First-principles data

[LC-ωPBE-D3(BJ)/SMD//B3LYP-D4] the aqueous cleavage of the Si-O bond of Si(OPO(OH)2)(OSiH3)2-OSiH3 (a cluster model of SiO2) by OH⁻, 3 further explicit waters, etchant at 1 mol/L, associative path (remark: this method missed its lab check): overall free-energy barrier ΔG‡ (25 °C, largest climb from the reactants or any earlier minimum) = 41.3 kJ/mol, base-10 logarithm of the per-bond Eyring rate in s⁻¹ at 25 °C and an etchant concentration of 1 mol L⁻¹ = 5.6